Simulation summary

With binary-encounter-Bethe (BEB) theory on G0W0 levels//ωB97X-D3(BJ), we obtain for gaseous Sn(OEt)4 (name: tetraethoxotin) (remark: not checked against measurements) an electron ionization (EI) cross-section peak energy of 78 eV. Calculations on gaseous SnMe2(iPr) (name: isopropyldimethyltin) with binary-encounter-Bethe (BEB) theory on G0W0 levels//ωB97X-D3(BJ) (remark: not checked against measurements) yield an electron ionization (EI) cross-section peak energy of 66 eV. Calculations on gaseous P2 (name: diphosphorus) with binary-encounter-Bethe (BEB) theory on G0W0 levels//ωB97X-D3(BJ) (remark: not checked against measurements) yield an electron ionization (EI) cross-section peak energy of 54 eV. Calculations on gaseous Si(vinyl)2 (name: divinylsilicon) with binary-encounter-Bethe (BEB) theory on G0W0 levels//ωB97X-D3(BJ) (remark: not checked against measurements) yield an electron ionization (EI) cross-section peak energy of 64 eV. With binary-encounter-Bethe (BEB) theory on G0W0 levels//ωB97X-D3(BJ), we obtain for gaseous B(NH2)3 (name: triaminoborane) (remark: not checked against measurements) an electron ionization (EI) cross-section peak energy of 76 eV.